{"compound": "Bi2PSr6", "space_group": "P21/c, no. 14", "method": "r2SCAN+rVV10", "mean Bader charge (Bi) [e]": -2.19, "mean Bader charge (P) [e]": -2.11}
{"compound": "Au2Zn5", "space_group": "C2/c", "method": "r²SCAN", "shear modulus [GPa]": 17.1, "Young's modulus [GPa]": 48.7, "Poisson ratio": 0.42, "density [g/cm³]": 10.5, "hydrostatic bulk modulus [GPa]": 102, "universal anisotropy index": 1.9}
{"compound": "InGa4Sn", "space_group": "P6/mmm", "method": "r²SCAN", "volume [Å³ per atom]": 22}
{"compound": "O7Si2UYb", "space_group": "C2, no. 5", "method": "r2SCAN+U", "net magnetic moment [μB per atom]": 0.2}
{"compound": "clinopyroxene ZnSiO3", "space_group": "C2/c", "experimental value": "bulk modulus = 75 GPa (clinopyroxene HT-C2/c); ZnSiO3 (amorphous): density = 3.86 g/cm³ (glass)", "method": "r²SCAN", "shear modulus [GPa]": 51.9, "Young's modulus [GPa]": 130, "Poisson ratio": 0.25, "density [g/cm³]": 4.24, "hydrostatic bulk modulus [GPa]": 68.4, "universal anisotropy index": 1.5}
{"compound": "CdF6Pu", "space_group": "Fm-3m, no. 225", "method": "r²SCAN", "electron density of states mass [m_e]": 10, "effective density of conduction states at 300 K [per cm³]": 8e+20, "distance to the next conduction band of its spin [eV]": 0.02, "hole density of states mass [m_e]": 37, "effective density of valence states at 300 K [per cm³]": 5.6e+21, "distance to the next valence band of its spin [eV]": 0.55}
{"compound": "ZnNiF5", "space_group": "P21/c", "method": "r2SCAN+U", "elastic constant (C44) [GPa]": 29.7, "elastic constant (C55) [GPa]": 34.8, "elastic constant (C66) [GPa]": 76.5, "elastic constant (C15) [GPa]": 1.6, "elastic constant (C25) [GPa]": 3.7, "elastic constant (C35) [GPa]": -11.2}
{"compound": "CsS2", "space_group": "I-42d, no. 122", "method": "r2SCAN + SOC", "valence spin splitting [meV]": 0.00, "conduction spin splitting [meV]": 0.00}
{"compound": "Cs2Ge3I8", "space_group": "C2/m", "method": "r2SCAN+rVV10", "band centre from the valence band top (filled shells, I 5p) [eV]": -1.61}
{"compound": "F8Rb2Ti", "space_group": "C2/m, no. 12", "method": "r²SCAN", "mean electron effective mass [electron masses]": 44.00}
{"compound": "C18H22Cl4N6O4Pt", "space_group": "P-1, no. 2", "method": "r2SCAN+rVV10", "nearest neighbours (H–Cl) [Å]": 2.30, "nearest neighbours (Pt–Cl) [Å]": 2.33}
{"compound": "Ni2SbTe", "space_group": "Pbcm, no. 57", "method": "r²SCAN", "formation energy [eV per atom]": -0.2}
{"compound": "Rb3SmTe6Tm2", "space_group": "C2/m, no. 12", "method": "r2SCAN+rVV10", "formation energy [eV per atom]": -1.6}
{"compound": "Fe2Ni5", "space_group": "C2/c", "method": "r²SCAN", "field gradient Vzz (Fe) [×10²¹ V/m²]": 0.81, "field gradient's asymmetry (Fe)": 0.95}
{"compound": "Ba3Sr5MnTi7O24", "space_group": "Cm", "method": "r2SCAN+U shifted to the HSE06 gap", "onset of direct absorption at 1 per μm [eV]": 3.54, "calculated onset above band gap [eV]": 0.36, "onset of direct absorption at 10 per μm [eV]": 3.97, "direct absorption at 589 nm [per μm]": 0.00, "efficiency of an ideal solar cell 0.5 μm thick by direct absorption [%]": 1.1}
{"compound": "La8GaGe5", "space_group": "I-4", "method": "r²SCAN", "plasma frequency [eV]": 1.34, "rms Fermi velocity [×10⁵ m/s]": 1.96, "resistivity times mean free path [×10⁻¹⁶ Ω m²]": 59.7, "lowest plasma frequency [eV]": 1.26, "highest plasma frequency [eV]": 1.38, "resistivity times mean free path along best axis [×10⁻¹⁶ Ω m²]": 59.6}
{"compound": "IrRh", "space_group": "R-3m, no. 166", "method": "r²SCAN", "reflectance (450 nm) [%]": 76, "reflectance (550 nm) [%]": 79, "reflectance (633 nm) [%]": 78, "reflectance (650 nm) [%]": 78}
{"compound": "As2BeCs2K2", "space_group": "R-3m, no. 166", "method": "r2SCAN+rVV10", "hole mass (in the ab plane) [m_e]": 2.1, "hole mass (along c) [m_e]": 8.4}
{"compound": "Na3Yb2CrO6", "space_group": "C2/m", "method": "HSE06", "sizes of the largest moments within atomic spheres (Cr) [μB]": 2.53, "sizes of the largest moments within atomic spheres (Yb) [μB]": 0.98}
{"compound": "Au3Bi3Sr", "space_group": "P63/m, no. 176", "method": "r2SCAN+rVV10", "calculated band gap [eV]": 0.0}
{"compound": "BaIr2N2Yb", "space_group": "P-4m2, no. 115", "method": "r²SCAN", "formation energy [eV per atom]": -0.8}
{"compound": "AlAu4", "space_group": "I4/m, no. 87", "method": "r²SCAN", "interband ε2 (0.5 eV)": 62, "interband ε2 (0.75 eV)": 49, "interband ε2 (1 eV)": 37, "interband ε2 (1.25 eV)": 16, "interband ε2 (1.5 eV)": 12, "interband ε2 (2 eV)": 9.7}
{"compound": "Cs2HoO4Tm", "space_group": "P-3m1, no. 164", "method": "r2SCAN shifted to the HSE06 gap", "refractive index at long wavelengths": 1.92, "electronic permittivity": 3.69, "refractive index at 589 nm": 1.95, "birefringence at long wavelengths": 0.044, "birefringence at 589 nm": 0.043, "Abbe number": 38}
{"compound": "Ta6O13", "space_group": "C2/m", "method": "r²SCAN", "formation energy [eV per atom]": -2.9}
{"compound": "CuMn2O6", "space_group": "P-31m, no. 162", "method": "r²SCAN", "Curie temperature [K]": 568, "magnon bandwidth [meV]": 281}
{"compound": "Be2P4SiSn", "space_group": "I-4, no. 82", "method": "r²SCAN", "mean Bader charge (Be) [e]": 1.60, "mean Bader charge (Sn) [e]": 1.03, "mean Bader charge (Si) [e]": 2.07, "mean Bader charge (P) [e]": -1.58}
{"compound": "BiCSc2", "space_group": "R-3m, no. 166", "method": "r²SCAN", "field gradient Vzz (Sc) [×10²¹ V/m²]": 1.47, "field gradient's asymmetry (Sc)": 0.00, "quadrupole coupling size (Sc) [MHz]": 7.79, "highest NQR line (Sc) [MHz]": 1.67, "field gradient Vzz (C) [×10²¹ V/m²]": 0.49, "field gradient's asymmetry (C)": 0.00}
{"compound": "Ba8Bi4F2O", "space_group": "I4/mmm, no. 139", "method": "r2SCAN+rVV10", "energy above hull [meV/atom]": 7, "cohesive energy [eV/atom]": 4.22, "density [g/cm³]": 6.30, "formation energy with spin-orbit coupling [eV/atom]": -2.035}
{"compound": "AuRhTa2", "space_group": "I4/mmm, no. 139", "method": "r²SCAN", "interband ε2 (3 eV)": 12, "interband ε2 (5 eV)": 10}
{"compound": "CaRhGa", "space_group": "P4/nmm", "method": "r²SCAN", "absorption of a small sphere in water (400 to 700 nm) [μm²/μm³]": 22, "absorption of a small sphere in water (700 to 1350 nm) [μm²/μm³]": 5.3}
{"compound": "GeSSb", "space_group": "Pnna, no. 52", "method": "r2SCAN+rVV10", "quadrupole coupling size (S) [MHz]": 26.5, "highest NQR line (S) [MHz]": 13.8}
{"compound": "K2Li2SnTe4", "space_group": "Fmm2, no. 42", "method": "r2SCAN+rVV10", "volume [Å³ per atom]": 31}